Simulation summary

r²SCAN+rVV10 shifted to the HSE06 gap gives PbGa2Br4 (Cmmm, orthorhombic) a refractive index n_a at 589 nm of 2.56, a refractive index at 589 nm for light polarized along b of 2.59 and a real part of the refractive index for E ∥ c at 589 nm of 2.62. r²SCAN+rVV10 shifted to the HSE06 gap predicts that Ba2AuAs (R3m, rhombohedral) has an ordinary refractive index at 589 nm of 3.18 and a real part of the refractive index for E ∥ c at 589 nm of 4.80. r²SCAN shifted to the HSE06 gap predicts that Rb(HF)(H2PO4) (Pna2_1, orthorhombic) has a refractive index n_a at 589 nm of 1.48, a refractive index at 589 nm for light polarized along b of 1.49 and a real part of the refractive index for E ∥ c at 589 nm of 1.47. r²SCAN+rVV10 shifted to the HSE06 gap predicts that CsS3 (P-1, triclinic) has a refractive index n at 15° from [100] (λ = 589 nm) of 2.04, a 589 nm refractive index for polarization 14° off the c-axis of 2.16 and a real part of the refractive index at 589 nm with the electric field 15° off the b axis of 2.59. r²SCAN shifted to the HSE06 gap predicts that TbDyCu2O2Se2 (P4mm) has an ordinary refractive index at 589 nm of 2.81 and a real part of the refractive index for E ∥ c at 589 nm of 2.67. r²SCAN shifted to the HSE06 gap + SOC predicts that Cs2KPb2Cl7 (I4/mmm) has an ordinary refractive index at 589 nm of 2.10 and a real part of the refractive index for E ∥ c at 589 nm of 1.95. r²SCAN shifted to the HSE06 gap + SOC predicts that ScIn2NpO8 (Cmmm, orthorhombic) has a refractive index n_a at 589 nm of 2.39, a refractive index at 589 nm for light polarized along b of 2.23 and a real part of the refractive index for E ∥ c at 589 nm of 2.43. r²SCAN+rVV10 shifted to the HSE06 gap gives C16H26Cl2N4O4Pt (P-1, triclinic) a 589 nm refractive index for polarization 7° off the c-axis of 1.74, a real part of the refractive index at 589 nm with the electric field 49° off the b axis of 1.91 and a refractive index n at 14° from [100] (λ = 589 nm) of 2.08. r²SCAN+rVV10 shifted to the HSE06 gap gives Cs3Nd2ErSe6 (C2/m, monoclinic) a refractive index along c* at a wavelength of 589 nm of 2.36, a refractive index at 589 nm for light polarized along b of 2.48 and a refractive index n_a at 589 nm of 2.48. r²SCAN+rVV10 shifted to the HSE06 gap gives Zr2Br3Cl3 (Pm, monoclinic) a refractive index at 589 nm for light polarized along b of 0.79, a refractive index n at 18° from [100] (λ = 589 nm) of 1.97 and a 589 nm refractive index for polarization 47° off the c-axis of 2.04. r²SCAN shifted to the HSE06 gap predicts that Na2Eu(CO3)F3 (Pbca, orthorhombic) has a refractive index n_a at 589 nm of 1.49, a refractive index at 589 nm for light polarized along b of 1.67 and a real part of the refractive index for E ∥ c at 589 nm of 1.71. r²SCAN+U+rVV10 shifted to the HSE06 gap predicts that Ca2PbVCl8 (P2/m, monoclinic) has a refractive index n at 38° from [100] (λ = 589 nm) of 1.83, a 589 nm refractive index for polarization 38° off the c-axis of 1.85 and a refractive index at 589 nm for light polarized along b of 1.89.